crystal  symmetry  case  method  remark  result
YCo<sub>2</sub>P<sub>2</sub>  I4/mmm, No. 139  -0.8% biaxial strain in the (100) plane  OFR2  -  computed band gap 0.00 eV
In4PAs2Sb  I-42m  -  WC  -  ΔH<sub>f</sub> -0.17 eV atom⁻¹
Cd<sub>3</sub>ZnSe<sub>3</sub>Te  Pm, No. 6  -0.8% biaxial strain in the (010) plane  r²SCAN  -  softest optical mode frequency at q = 0 (negative if unstable) 34.36 cm-1
AgCu2I4  I-4  -  GGA-PBEsol  -  ΔH<sub>f</sub> -0.34 eV atom⁻¹
HfAuAl  P-62m, No. 189  -  PET-OMat-S (machine-learned potential)  -  Debye temperature from elastic wave velocities 279.5 K
Si7C  Pm  -  r²SCAN  -  mass density 2.499 g/cm^3; average nearest-neighbour interatomic distance 2.137 Å; a-axis lattice constant 6.038 Å; length of lattice vector b 3.623 Å; length of lattice vector c 6.336 Å; lattice angle β of the conventional cell 90.40 °
VNb<sub>2</sub>CN<sub>2</sub>  I4/mmm, No. 139  -  GGA-PBEsol  -  ΔH<sub>f</sub> -0.99 eV atom⁻¹
K<sub>2</sub>PtF<sub>4</sub>Cl<sub>2</sub>  I4/mmm, No. 139  -  PET-MAD-S 1.6 (machine-learned potential)  without LO-TO splitting  highest Γ-point phonon frequency 567 cm-1